rhombohedral ordered Mg<sub>0.5</sub>Zn<sub>0.5</sub>O (R3m), at 8 GPa by r²SCAN -> computed band gap E<sub>g</sub> 2.1 eV [expt.: Mg0.5Zn0.5O (alloy): band gap = 4.5 eV (film, metastable solid solution)]